Simulation summary

Task: estimate the VASP (PBEsol with hybrid band edges) result for BP (dopant: Be, doping density: 10^19.8/cm³, growth: 1100 °C at anion share 0.25) (remark: in holes, at the solubility limit).
Answer: log10 of the maximum achievable doping in cm⁻³ 18.89